DFT results

crystal; symmetry; case; functional; minimum Ru–S interatomic distance in charge state 0 [Å]; magnitude of the Ru displacement from its lattice site for defect charge 0 [Å]; minimum Ru–S interatomic distance in charge state -1 [Å]; magnitude of the Ru displacement from its lattice site for defect charge -1 [Å]; minimum Ru–Ge interatomic distance in charge state -2 [Å]; magnitude of the Ru displacement from its lattice site for defect charge -2 [Å]
triclinic Ge4Se3S; P-1; Ru substitutional on Ge, ordered alloy, Wyckoff position 2i with 1 S and 2 Se neighbors at an average distance of 2.53 Å; DD-RSH-CAM; 2.42; 0.93; 2.44; 0.92; 2.41; 0.90